{"formula": "NiSeO4", "sg": "Cmcm", "xc": "r²SCAN+U", "degree of elongation of the equilibrium particle shape": 1.05, "flatness of the minimum-surface-energy crystal shape": 1.35, "proportion of the equilibrium particle surface occupied by the dominant facet type [%]": 42, "weighted surface energy of the Wulff shape [J m-2]": 0.65, "formation energy E_f of 5 nm NPs [eV/atom]": -0.923, "sphericity of the Wulff shape": 0.91}
{"formula": "WC-type ZrSe", "sg": "P-6m2", "xc": "r2SCAN", "theoretical density [g/cm^3]": 7.02, "energy above the convex hull of competing phases [meV per atom]": -141, "atomisation energy per atom [eV/atom]": 5.66, "electronic density of states at the Fermi level N(EF) [per eV per atom]": 0.08}
{"formula": "columbite-(Fe) (ferrous niobate)", "xc": "r2SCAN", "remark": "the magnetic order is undecided", "total magnetic moment per atom [μB per atom]": 0.44}
{"formula": "TmPt3Si2", "sg": "C2/m", "xc": "r2SCAN", "shear modulus [GPa]": 64, "E-modulus [GPa]": 171}
{"formula": "rhombohedral neodymium oxide fluoride", "sg": "R-3m", "xc": "r2SCAN", "energy of the self-trapped hole level above the valence band maximum [eV]": 2.16, "EST (hole) [eV]": 0.697}
{"formula": "Rh18Zn10SiB8", "sg": "P4/mbm", "xc": "r2SCAN", "bulk modulus B0 [GPa]": 220}
{"formula": "CsAgZrTe3", "sg": "P21/m", "case": "(011) surface", "xc": "r²SCAN+rVV10", "surface energy σ [J m-2]": 0.43}
{"formula": "Nb4FeP", "sg": "P4/mcc", "xc": "r2SCAN", "V/N [Å³/atom]": 15.8}
{"formula": "(01-15) CdAlSbSe surface", "sg": "R3m", "xc": "r²SCAN+rVV10", "remark": "may be polar", "surface energy σ [J m-2]": 0.77}
{"formula": "HfNi4Au", "sg": "F-43m", "xc": "PBEsol", "bulk modulus B0 [GPa]": 216}
{"formula": "NbW7", "sg": "Im-3m", "xc": "r2SCAN", "ΔHf [eV/atom]": -0.04}
{"formula": "CuAg3In", "sg": "Pnma", "xc": "r2SCAN", "mean formation energy of a set of vacancies [eV]": 0.59}
{"formula": "Co13Ga3", "sg": "Amm2", "case": "Cr at infinite dilution", "xc": "r2SCAN", "enthalpy of solution of Cr [eV]": 0.38, "E_sol(Cr) at the solubility limit [eV]": 0.38, "ΔV per Cr atom [Å^3]": 0.3}
{"formula": "Ag3BiSe4", "sg": "C2/m", "case": "neutral Se vacancy defect", "xc": "r²SCAN+rVV10", "vacancy-induced change in total magnetic moment [Bohr magnetons]": 0.00}
{"formula": "La2PtO4", "sg": "Cmce", "xc": "r²SCAN (on a learned potential's structures, which DFT didn't relax again where its forces were small, with any size correction from that potential's own relaxations)", "migration energy Em of Cu_i along the easiest route [eV]": 0.951}
{"formula": "LiTeBr4", "sg": "Cccm", "xc": "r²SCAN+rVV10", "V/N [Å³/atom]": 29.1}
{"formula": "Ca3Ni4V(SO4)8", "sg": "C2/m", "case": "(110) surface", "xc": "r²SCAN+U", "surface energy σ [J m-2]": 0.64}
{"formula": "Hf3Al", "sg": "P63/mmc", "xc": "r²SCAN+rVV10", "shear modulus [GPa]": 62, "E-modulus [GPa]": 158}
{"formula": "Tl2CdGeTe4", "sg": "I-42m", "xc": "r2SCAN", "ΔHf [eV/atom]": -0.35}
{"formula": "Ti9O17", "sg": "P-1", "xc": "r2SCAN", "remark": "the magnetic order is undecided", "total magnetic moment per atom [μB per atom]": 0.04}
{"formula": "zircon-type hafnium(IV) silicate", "xc": "r2SCAN", "energy of the self-trapped hole level above the valence band maximum [eV]": 1.35, "EST (hole) [eV]": 0.363}
{"formula": "(001) Pd6Ag5Sb surface", "sg": "Pmmm", "xc": "r2SCAN", "surface energy σ [J m-2]": 1.19}
{"formula": "(331) Ga4SbAs3 surface", "sg": "P-43m", "xc": "r²SCAN+rVV10", "surface energy σ [J m-2]": 0.92}
{"formula": "PaC", "sg": "Fm-3m", "xc": "RPA on RPBE's orbitals, for r²SCAN's lowest face", "surface energy in the random phase approximation [J m-2]": 2.06}